First-principles data

Within DFT-LDA, ZrSnPt$_{3}$Se$_{10}$ in P3m1, trigonal is found to have a density of states within about 0.4 eV of the Fermi level of 0.217 states/eV per atom.